Simulation summary

the gas-phase reaction In(dmae) → In + dmae, dmae: 2-dimethylaminoethoxo
functional: PBE0-D3(BJ)
remark: not checked against measurements; spin-orbit coupling is treated only roughly
bond dissociation enthalpy at 298 K: 346.3 kJ/mol
reaction entropy at 298 K and 1 bar: 135 J/(mol K)

CH3CH2CH2CH3(ads) on Al3Ti(110) with Al termination
functional: detailed balance with unit sticking on r²SCAN+rVV10//rev-vdW-DF2
remark: the same calculation in rev-vdW-DF2 missed its lab check on binding energies
log10 of the desorption rate constant in s⁻¹ (200 °C): 12.4
log10 of the desorption rate constant in s⁻¹ (300 °C): 12.8
log10 of the desorption rate constant in s⁻¹ (400 °C): 13.1

amorphous multicomponent oxide with In, Ga and Zn cations in a mole ratio of 2:1:1, O atom (bonded to 1 In, 1 Ga and 2 Zn at 1.89 to 2.14 Å), melt-quench model no. 6, without defects
functional: LAK on r²SCAN geometries
remark: such values missed their lab check; a learned potential made the glass
quadrupole coupling C_Q of ¹⁷O: 4.17 MHz

(110) face of bare molybdenum, ordered monolayer of the phosphonic acid C6H7O3P (R-PO(OH)2 → RPO3* + H2, R = phenyl), surface density 4.09 molecules per nm², 2 in each cell
functional: rev-vdW-DF2
remark: this kind of calculation missed its lab check; such tilts were far too large
mean tilt of the tails from the surface normal: 5.5 degrees